Simulation summary

TiN(100) (clean surface), reaction WCl5 → WCl4* + Cl* at a full inhibitor layer of acetylacetone (enol) (bound by Hacac → C5H7O2* + ½ H2; 3.4 per nm²), less one molecule per cell,, in-plane cell area 1.78 nm² | optB88-vdW//r2SCAN+rVV10 (remark: not checked against measurements; from a constrained structure, not a true saddle) | transition-state energy (relative to the separated reactants) -2.55 eV | activation barrier (from the adsorbed state) 0.01 eV | shift of the transition-state energy by the inhibitor (inhibited less uninhibited surface, each at its best site) 1.91 eV
amorphous HfO2 with 6.7 OH per nm², reaction [C6H5N]H* + HfCp2Me2 → [C6H5N]Hf(C5H5)2Me* + CH4 (HfCp2Me2 = bis(cyclopentadienyl)dimethylhafnium) at a full inhibitor layer of aniline (bound by aniline + OH* → C6H6N* + H2O; 4.2 per nm²), less one molecule per cell,, 1.19 nm² cell, gas at 10 Pa | transition-state theory on rev-vdW-DF2//r2SCAN+rVV10 (remark: not checked against measurements; one patch of a glass that a learned potential made; with estimated vibrations) | Arrhenius activation energy of the reaction from the adsorbed state (250 °C) 1.77 eV | log10 of the rate constant of the reaction from the adsorbed state in s⁻¹ (250 °C) -6.2 | log10 of the reverse rate constant in s⁻¹ (250 °C) 1.4 | log10 of the reaction probability per collision (250 °C) -18.6
amorphous Al2O3 on amorphous SiO2, Si atom (bonded to 4 O at 1.60 to 1.63 Å; 6.1 Å into the amorphous SiO2 from the interface) in a stack | PBEsol ΔSCF on HSE06 geometries (remark: atoms' shifts narrowly missed their lab check; one small model of the interface; the frozen core made Si's shifts 12% too large in test molecules) | core-level Si 2p binding-energy shift (relative to the mean line inside the amorphous SiO2) -0.10 eV | initial-state part of the Si 2p shift (relative to the mean line inside the amorphous SiO2) -0.09 eV | final-state (screening) part of the Si 2p shift (relative to the mean line inside the amorphous SiO2) -0.01 eV
surface reaction Cp(ads) → CHCHCHCHCH(ads) on Ir(111) | harmonic transition-state theory on optB88-vdW//rev-vdW-DF2 (remark: the same calculation in rev-vdW-DF2 missed its lab check on barriers) | log10 of the forward rate constant in s⁻¹ (200 °C) 1.0 | log10 of the forward rate constant in s⁻¹ (300 °C) 3.2 | log10 of the forward rate constant in s⁻¹ (400 °C) 4.7 | log10 of the backward rate constant in s⁻¹ (300 °C) 4.1
aqueous-phase scission of the germanium–silicon bond in GeHF2-SiH3 (a molecular model for SiGe) by the OH⁻ ion, extra explicit waters: 3, etchant: 1 M, mechanism: associative | ωB97M-V/C-PCM//B3LYP-D4 (remark: this method missed its lab check; the change with temperature is unreliable; rough, as its top isn't a saddle; ωB97M-V's barriers for Ge and SiGe are far above those from measured etch rates) | log10 of the Eyring rate per bond in s⁻¹ (80 °C, 1 mol/L of etchant) -5.6
the gas-phase dissociation GaH2(OH2) → GaH2 + H2O | ωB97M-V//ωB97X-D3(BJ) (remark: not checked against measurements) | bond dissociation energy at 0 K 0.37 eV
noncentrosymmetric orthorhombic Pca2₁ polymorph of Hf0.5Zr0.5O2, (001) thin film, in-plane biaxial strain -3%, one Hf16Zr16O64 quasirandom supercell, homogeneous ferroelectric switching along the polar/spacer layer-exchange path | HSE06 on r2SCAN+rVV10 geometries (remark: not checked against measurements) | switching barrier 61.7 meV per formula unit
amorphous InGaZnO4 with a low mass density of 4.75 g cm⁻³, Ga atom (neighbours O at 1.86, 1.86 and 1.89 Å; H at 1.57 Å; nearest metal In at 2.97 Å; 1.57 Å from the defect) at an O vacancy holding one H (charge +1; as H on metal; the missing O was bonded to 2 In and 1 Ga; nearest metals Ga at 1.7 Å, In at 2.1 Å, Zn at 3.3 Å, In at 3.4 Å and In at 3.6 Å) | HSE06 on r2SCAN geometries (remark: such values missed their lab check; a learned potential made the glass; includes a lasting rearrangement of the glass) | quadrupole coupling C_Q of ⁷¹Ga -18.2 MHz | field-gradient asymmetry η 0.33
the reaction Al(N(CH3)2)2(EtCp)* → Al(N(CH3)2)(EtCp)* + N(CH3)2* on Al/Ni-terminated NiAl(110) | rev-vdW-DF2 (remark: this method missed its lab check) | activation barrier from the adsorbed reactant 0.63 eV | energy of the transition state relative to the gas-phase reactant -1.94 eV
gaseous SF⁻, singlet, anion of: sulfur monofluoride | ωB97X-D3(BJ) | zero-point energy 0.041 eV | harmonic wavenumber 665 cm-1
Rh (Fm-3m), free-standing (110) nanofilm (thickness 0.94 nm), 7 ML, T = 300 K, I ∥ [1-10] | RPBE on rescaled r2SCAN geometries (remark: not checked against measurements; functionals differ widely on its moments) | ballistic conductance per width (Fermi level shifted by -0.2 eV) 21.0 G₀/nm | ballistic conductance per width (Fermi level shifted by -0.1 eV) 22.7 G₀/nm | ballistic conductance per width (Fermi level shifted by +0.1 eV) 21.4 G₀/nm | ballistic conductance per width (Fermi level shifted by +0.2 eV) 20.7 G₀/nm
wurtzite AlN alloyed with Mg and Si at 8.33% and 8.33% of the cation sites, respectively, (0001)-oriented film at -3% biaxial strain, single Al40Mg4Si4N48 special quasirandom structure | HSE06 on r2SCAN+rVV10 geometries (remark: this method missed its lab check) | calculated band gap (counting any defect levels) 5.2 eV
gaseous TiClBr3⁺, doublet, cation of: tribromochlorotitanium | ωB97X-D3(BJ) | largest Br-Ti-Cl angle 116 degrees
WSi2, [1-11] step on the (110) surface, C11b structure, unreconstructed, one layer high, from the vicinal (2 1 -1) surface with terraces 5.9 Å wide, second lowest-energy edge termination in PBEsol at midway chemical potentials, whose least coordinated atom is Si with 5 neighbours, with 1 more Si atom per period than the crystal and its terraces would have | RPBE on rescaled PBEsol geometries (remark: such dipoles came out smaller than the few measured ones) | step dipole moment per period (positive if it lowers the work function) -0.594 D
SiH2CH3(a) → SiHCH3(a) + H(a) on NiSi(111)-Ni/Si | harmonic transition-state theory on rev-vdW-DF2 (remark: this method missed its lab check on barriers) | log10 of the forward rate constant in s⁻¹ (200 °C) 8.7 | log10 of the forward rate constant in s⁻¹ (300 °C) 9.4 | log10 of the forward rate constant in s⁻¹ (400 °C) 9.9 | log10 of the backward rate constant in s⁻¹ (300 °C, per site at unit coverages) 5.8
isolated neutral Ni–Sb atom pair, lowest state found, referenced to the free atoms | scalar-relativistic r2SCAN (remark: not checked against measurements) | interaction energy (1.3 Å apart) 37.64 eV | interaction energy (1.4 Å apart) 23.26 eV | interaction energy (1.5 Å apart) 14.04 eV | interaction energy (1.6 Å apart) 7.846 eV | interaction energy (1.8 Å apart) 1.364 eV | interaction energy (2 Å apart) -1.072 eV
gaseous SiI3CH3, 10 Pa in N2 diluent (100 Pa) | unimolecular rate theory on PBE0-D3(BJ) (remark: the same calculation in ωB97M-V missed its lab check on main-group rates) | log10 of an upper bound on the total one-step unimolecular decomposition rate in s⁻¹ (100 °C) -22.7 | log10 of an upper bound on the total one-step unimolecular decomposition rate in s⁻¹ (200 °C) -14.2 | log10 of an upper bound on the total one-step unimolecular decomposition rate in s⁻¹ (300 °C) -8.7 | log10 of an upper bound on the total one-step unimolecular decomposition rate in s⁻¹ (400 °C) -4.9 | temperature at which an upper bound on the total one-step unimolecular decomposition rate reaches 0.01 s⁻¹ 510 °C
CuAl2 (I4/mcm), interstitial C paired with interstitial H, solutes separated by 4.55 Å in a θ-phase supercell of 96 sites, no host atom adjacent to both, 4 Al next to C and 2 Al next to H | DFT (r2SCAN) | change in the relaxation volume on pairing 0.1 Å³ | largest displacement of a host atom 0.29 Å | Bader charge of C -2.62 e | shortest C-Al distance 1.95 Å | Bader charge of H -0.90 e | shortest H-Al distance 1.64 Å
wurtzite AlN(0001) thin-film capacitor with its top and bottom Mo(110) electrodes shorted together, 10 cation layers thick, bcc Mo strained to match the film, abrupt interfaces, single domain | PBEsol on r2SCAN+rVV10 geometries (remark: the same calculation in r2SCAN+rVV10 missed its lab check; includes any change in the interface's bonding) | change in the electron barrier on polarization switching (pointing away from the electrode minus toward it) -0.60 eV
a-MoO3 with 4.1 OH/nm² (Mo native oxide model), reaction [C4H9S]* + MoCl5 → Cl* + [C4H9S]MoCl4 at a full inhibitor layer of butanethiol (bound by BuSH + OH* → C4H9S* + H2O; 4.1 per nm²), in-plane cell area 1.46 nm² | optB88-vdW//r2SCAN+rVV10 (remark: not checked against measurements; one patch of a glass that a learned potential made) | reaction energy (from the separated reactants to the separated products) -0.12 eV
Bi solute occupying a host-atom site in the Σ5 (210)/[001] symmetric tilt GB of fcc Cu, areal density of 1 Bi per 0.14 nm² of interface, extension normal to the interface at 0 K, in-plane cell vectors frozen, 30-site bicrystal, minimum width 3.6 Å, interfaces 12 Å apart, strain relative to the Bi-free bicrystal length, tensile stress positive | RPBE (remark: not fully relaxed) | normal stress (at 20.25% strain) 6.0 GPa | normal stress (at 21% strain) 4.8 GPa
methylated amorphous SiO2 (a model of SiOCH), with 2.8 Si-CH3 and 1.4 OH per nm², reaction O-H* + Ru(EtCp)2 → O-Ru(EtCp)* + EtCpH (Ru(EtCp)2 = bis(ethylcyclopentadienyl)ruthenium) at a full inhibitor layer of 1,3-diisopropylimidazol-2-ylidene (bound by IiPr + H* → C9H17N2*; 0.7 per nm²), 1.45 nm² cell | optB88-vdW//r2SCAN+rVV10 (remark: not checked against measurements; one patch of a glass that a learned potential made; the slab may have a lower form) | transition-state energy (relative to the separated reactants) 1.68 eV | activation barrier (from the adsorbed state) 2.75 eV | shift of the transition-state energy by the inhibitor (inhibited less uninhibited surface, each at its best site) 0.87 eV | reaction energy (from the separated reactants to the adsorbed products) 0.93 eV | reaction energy (from the separated reactants to the separated products) 2.39 eV
isolated neutral Sb–Bi atom pair, lowest state found, referenced to the free atoms | scalar-relativistic MP2 (remark: not checked against measurements; lacks spin-orbit coupling, which matters here) | interaction energy (2 Å apart) 2.727 eV | interaction energy (2.2 Å apart) -0.981 eV | interaction energy (2.4 Å apart) -2.394 eV
a Si dangling bond (backed by three O) near the interface of SiO2 on Si(001) (model 3), 3.6 Å into the amorphous SiO2 from interface 2, total charge 0, reaction: Si• + H2 → Si-H + H | r2SCAN+rVV10 (remark: one path at one site in one model; the same calculation in HSE06 missed its lab check) | forward barrier 0.47 eV | reverse barrier 0.08 eV | reaction energy (final less initial state) 0.39 eV
gas-phase ion-pair formation e⁻ + 2-C4F8 → CF3CFCFCF2⁺ + F⁻ + e⁻, parent molecule: (E)-octafluoro-2-butene | r2SCAN-D4//ωB97X-D3(BJ) (remark: not checked against measurements) | thermochemical threshold energy at 0 K 9.72 eV
α-AlF3(01-12) at its fivefold site, reaction Al* + 3 F* + NH3(g) → Al vacancy + AlF2(NH2)(g) + HF(g) at a top Al atom (originally bonded to 5 F), 1.92 nm² cell | RPBE//r2SCAN+rVV10 (remark: r2SCAN+rVV10 missed its lab check on which materials etch) | overall reaction energy per atom removed 4.08 eV
an N vacancy near the interface of Si3N4 on Si(001), 0.2 Å into the amorphous Si3N4 from interface 2, at a site bonded to 3 Si, Fermi level at the VBM of Si, against N2 molecules | DFT (r2SCAN) (remark: one site in one model; not checked against measurements) | formation energy (charge +3) 2.96 eV | formation energy (charge +2) 2.80 eV | formation energy (charge 0) 2.88 eV | formation energy (charge -1) 3.38 eV
gaseous SbH2(SiH3), name: dihydrido(silyl)antimony | binary-encounter-Bethe (BEB) theory on Hartree-Fock orbitals with an ωB97M-V threshold (remark: not checked against measurements) | peak total electron-impact ionization cross section 10.1 Å² | electron energy at the peak of the ionization cross section 55 eV
reaction 2 CoSi(s) + Si2H6(g) → 2 CoSi2(s) + 3 H2(g) | r2SCAN+rVV10//rev-vdW-DF2 (remark: not checked against measurements) | electronic reaction energy -0.98 eV | reaction free energy with each gas at 1 bar (200 °C) -1.97 eV | reaction free energy with each gas at 1 bar (300 °C) -2.16 eV | reaction free energy with each gas at 1 bar (400 °C) -2.35 eV
the gas-phase dissociation Rh(SiH3)(CO) → Rh(CO) + SiH3 | B2GP-PLYP-D3(BJ)//ωB97X-D3(BJ) (remark: not checked against measurements) | bond dissociation energy at 0 K 3.06 eV
Ir(CH2CHCH2)(CO)3 + NH3 → IrH(CH2CHCH2)(NH2)(CO)3 (gas phase, oxidative addition) | PW6B95-D3(BJ)//ωB97X-D3(BJ) (remark: the same calculation in ωB97M-V missed its lab check on activation energies) | activation enthalpy at 298 K (from separated reactants, singlet path) 187.8 kJ/mol
O_i defect in amorphous In-Ga-Zn oxide, cation ratio In:Ga:Zn = 1:3:6, at a site where it rests at charge 0 as a peroxide ion, with O bonded to Ga at 1.94 Å, Ga at 1.97 Å, Zn at 2.35 Å, and O bonded to Zn at 2.06 Å, Zn at 2.32 Å, Zn at 2.49 Å, Fermi level at the conduction band minimum, against ½O2 | DFT (r2SCAN) (remark: a learned potential made the glass; not checked against measurements, and a related check on crystals missed; one site in one model) | formation energy (charge -2) -1.46 eV